First-principles data

compound	space group	system	method	average DOS within approximately ±0.2 eV of the Fermi level [states/eV per atom]
MgCaSi (11-20) surface	#187	4.6 Å thin film	DFT (PBEsol)	0.605